- ruthenium monosilicide (F-43m): DFT (PBEsol) E − E(CsCl-type) 1079 meV/atom
- nickel monoaluminide (Pmmn): LDA (VWN) (remark: doubtful: it includes the strain energy of another functional's geometry) E − E(CsCl-type) 69.72 meV/atom
- naquite (iron monosilicide): DFT-LDA E − E(CsCl-type) -8.82 meV/atom
- L10 PdCu (P4/mmm): r2SCAN+rVV10 (remark: doubtful: it includes the strain energy of another functional's geometry) E − E(CsCl-type) 0.39 meV/atom